Computed values

Calculations on Ba2SnAs2 (P21/c) with r2SCAN+rVV10 shifted to the HSE06 gap yield a calculated onset above band gap of 0.15 eV, an onset of direct absorption at 10 per μm of 1.37 eV, a direct absorption at 589 nm of 32 per μm and an efficiency of an ideal solar cell 0.5 μm thick by direct absorption of 24.1 %. Calculations on the Nb-Mo-Pt compound Nb$_{6}$Mo$_{5}$Pt (No. 71) with DFT-r2SCAN yield an absorption of a small sphere in water (400 to 700 nm) of 11 μm²/μm³ and an absorption of a small sphere in water (700 to 1350 nm) of 2.9 μm²/μm³. With DFT-r2SCAN, we obtain for AsLaPdRhSn (No. 129) a colour CIELAB (L*) of 72, a colour CIELAB (a*) of 0.00, a colour CIELAB (b*) of 6 and a colour CIELAB (C*) of 6. With DFT-r2SCAN, we obtain for GeSi$_{2}$Sr$_{5}$ (No. 140) a sunlight absorbed by an opaque piece of 59 %, a daylight through a 10 nm film of 27 %, a width of hyperbolic range of 0.00 eV and a mean interband ε2 from 800 to 2500 nm of 7.0. Calculations on K$_{2}$U$_{2}$Se$_{5}$ (potassium uranium selenide) (No. 64) with r2SCAN+rVV10 yield a magnetisation of 0.19 T. With DFT-r2SCAN, we obtain for Sr2Ni4Sn3Ge (P-4m2) an electrons per atom (filled shells, Ni 3d) of 9.0, a band centre from the Fermi level (filled shells, Ni 3d) of -1.70 eV, an electrons per atom (filled shells, Sn 5s) of 1.6, a band centre from the Fermi level (filled shells, Sn 5s) of -7.61 eV, an electrons per atom (filled shells, Sn 5p) of 3.2 and a band centre from the Fermi level (filled shells, Sn 5p) of -2.74 eV. With r2SCAN shifted to the HSE06 gap, we obtain for cubic B$_{7}$BrCu$_{3}$O$_{13}$ boracite a refractive index at long wavelengths of 1.83, an electronic permittivity of 3.36, a refractive index at 589 nm of 1.88, a Abbe number of 20, an onset of direct absorption at 1 per μm of 3.16 eV and a calculated onset above band gap of 0.02 eV. Calculations on NaSr$_{3}$TaS$_{6}$ (sodium strontium tantalum sulfide) (No. 167) with DFT-r2SCAN yield a volume of 23.9 Å³ per atom. With DFT-r2SCAN, we obtain for BaSrSi (barium strontium silicide) (No. 216) an energy above hull of 54 meV/atom, a cohesive energy of 3.25 eV/atom and a density of 3.49 g/cm³. With DFT-r2SCAN, we obtain for the Mn-Pd-Pt compound MnPd$_{3}$Pt$_{3}$ (No. 148) a mean Bader charge (Mn) of 1.06 e, a mean Bader charge (Pd) of -0.06 e and a mean Bader charge (Pt) of -0.30 e. With r2SCAN+rVV10, we obtain for BiHfTe (R-3m) a formation energy of -0.48 eV per atom. Calculations on Nb$_{14}$S$_{5}$ (niobium sulfide) (No. 62) with DFT-r2SCAN yield a resistivity times mean free path along worst axis of 50.4 ×10⁻¹⁶ Ω m². With DFT-r2SCAN, we obtain for Zn(AsF6)F (Imma) an elastic constant (C44) of 17.8 GPa, an elastic constant (C55) of 13.3 GPa and an elastic constant (C66) of 20.3 GPa. Calculations on BaPa$_{2}$S$_{6}$ (barium protactinium sulfide) (No. 162) with r2SCAN+rVV10 yield a hole mass (in the ab plane) of 0.78 m_e and a hole mass (along c) of 1.4 m_e. Calculations on Fr$_{2}$AgCoF$_{6}$ (francium silver cobalt fluoride) (No. 71) with r2SCAN+U yield a mean electron effective mass of 42.00 electron masses. Calculations on AuClFrI$_{2}$ (No. 139) with r2SCAN+rVV10 yield a nearest neighbours (Au–Cl) of 2.32 Å, a nearest neighbours (Au–I) of 2.68 Å and a nearest neighbours (Fr–I) of 4.04 Å. With DFT-r2SCAN, we obtain for the Rh-Ag-Au compound RhAg$_{2}$Au$_{8}$ (No. 12) a volume of 17.1 Å³ per atom. Calculations on AtCu (No. 87) with r2SCAN + SOC yield a valence spin splitting of 0.00 meV, a valence spin splitting coefficient α of 0.00 eV Å, a conduction spin splitting of 0.00 meV and a conduction spin splitting coefficient α of 0.00 eV Å. With r2SCAN+rVV10, we obtain for BaAuSb$_{2}$ (barium gold antimonide) (No. 63) an absorption of a small sphere in water (400 to 700 nm) of 16 μm²/μm³ and an absorption of a small sphere in water (700 to 1350 nm) of 8.0 μm²/μm³. With DFT-r2SCAN, we obtain for the Sr-Pd-Al compound Sr$_{2}$Pd$_{9}$Al$_{16}$ (No. 71) a shear modulus of 51.9 GPa, a Young's modulus of 135 GPa, a Poisson ratio of 0.30, a density of 5.67 g/cm³, a hydrostatic bulk modulus of 108 GPa and a universal anisotropy index of 0.23. Calculations on the Cr-Pt-Ga compound CrPtGa (No. 8) with DFT-r2SCAN yield a nearest neighbours (Pt–Ga) of 2.61 Å, a nearest neighbours (Cr–Ga) of 2.64 Å and a nearest neighbours (Cr–Cr) of 2.66 Å. With DFT-r2SCAN, we obtain for the Nb-Rh-Pd compound Nb$_{3}$Rh$_{3}$Pd$_{2}$ (No. 47) a plasma frequency of 4.43 eV, a rms Fermi velocity of 3.92 ×10⁵ m/s, a resistivity times mean free path of 11.3 ×10⁻¹⁶ Ω m², a lowest plasma frequency of 3.47 eV, a highest plasma frequency of 4.93 eV and a resistivity times mean free path along best axis of 8.95 ×10⁻¹⁶ Ω m². Calculations on NaPbBiS3 (P21/m) with r2SCAN+rVV10 yield a mean electron effective mass of 0.30 electron masses. Calculations on K$_{3}$SnF$_{9}$ (potassium tin fluoride) (No. 15) with DFT-r2SCAN yield a volume of 16.6 Å³ per atom.